Computed values

r²SCAN predicts that Ti<sub>3</sub>Fe<sub>2</sub>Al (101) in P4/mmm (5.6 Å thick film) has a surface energy of 2.45 J/m2.
r²SCAN predicts that Zr<sub>4</sub>Ta<sub>2</sub>C<sub>5</sub> (110) in C2/m (9.3 Å thick film) has a surface energy of 2.77 J/m2.
r2SCAN+SOC predicts that IrRh<sub>3</sub> (111) in Pm-3m (10.9 Å thick film) has a surface energy of 2.32 J/m2.
MS-PBEl gives CaPtGa (11-20) in P-6m2 (4.3 Å thick film) (remark: doubtful: it includes the strain energy of another functional's geometry) a surface energy of 0.93 J/m2.
MACE-MPA-0 (machine-learned potential) gives the (110) surface of TaMn4Al3 in P4/mmm (10.6 Å film) a surface energy of 1.88 J/m2.
vdW-DF-C09 gives Pd<sub>8</sub>Sn (110) in I4/mmm (5.9 Å thick film) a surface energy of 2.16 J/m2.
PBEsol gives RbKS (001) in Pnma (9.4 Å thick film) a surface energy of 0.26 J/m2.
PBEsol predicts that the (110) surface of Ti4Ru5Ga in P4/mmm (8.6 Å film) has a surface energy of 2.71 J/m2.
HSE06 gives CsLiMgS<sub>2</sub> (100) in I-4m2 (4.2 Å thick film) a surface energy of 0.40 J/m2.
PBEsol predicts that SrZnGa (100) in Imm2 (9.2 Å thick film) has a surface energy of 0.92 J/m2.
LDA predicts that rocksalt SrS (001) in Fm-3m (17.9 Å thick film) (remark: doubtful: it includes the strain energy of another functional's geometry) has a surface energy of 0.53 J/m2.
HSE06 predicts that BaPdGe (001) in P2<sub>1</sub>3 (6.7 Å thick film) (remark: doubtful: it includes the strain energy of another functional's geometry) has a surface energy of 0.83 J/m2.
mBEEF predicts that the (100) surface of In5N2PAs2 in Imm2 (7.8 Å film) (remark: doubtful: it includes the strain energy of another functional's geometry) has a surface energy of 0.51 J/m2.
SCAN+rVV10 gives AgCd<sub>2</sub>AlSe<sub>4</sub> (100) in I-42m (15.0 Å thick film) (remark: doubtful: it includes the strain energy of another functional's geometry) a surface energy of 0.66 J/m2.
PBEsol gives GaAl<sub>3</sub>P<sub>2</sub>As<sub>2</sub> (11-20) in P3m1 (3.9 Å thick film) a surface energy of 0.68 J/m2.
PBEsol predicts that RuRh<sub>2</sub>Co (110) in P4/mmm (5.6 Å thick film) has a surface energy of 3.01 J/m2.